Computed values

crystal & symmetry & functional & density of states within about 0.4 eV of the Fermi energy [states/eV per atom] \\
\hline
Ti2S3 & R-3 & HSE06 hybrid DFT & 0.368 \\